DFT results

Crystal; Space group; Case; Theory; Remark; ΔHf [eV per atom]
niobium(IV) sulfide; R-3m, rhombohedral; nanosheet, 1 layer; PET-OMat-S (machine-learned potential); doubtful: it includes the strain energy of another functional's geometry; -0.99
Pd6SnSb2; P-62m, hexagonal; -; WC; doubtful: it includes the strain energy of another functional's geometry; -0.42
Pt3AgAu; Cm, monoclinic; -; r2SCAN; doubtful: it includes the strain energy of another functional's geometry; -0.01
Zr3TaSe7Te; Cm; -; OFR2; doubtful: it includes the strain energy of another functional's geometry; -1.23
CoPtPdNi; I-4m2, tetragonal; -; HSE06; doubtful: it includes the strain energy of another functional's geometry; -0.32
LiYCu2P2; P-3m1, trigonal; -; HSE06; doubtful: it includes the strain energy of another functional's geometry; -0.93
Ni4SnSiO8; F-43m, cubic; -; PBEsol; -; -1.30
Zr8Au; I4/mmm, tetragonal; -; rev-vdW-DF2; doubtful: it includes the strain energy of another functional's geometry; -0.10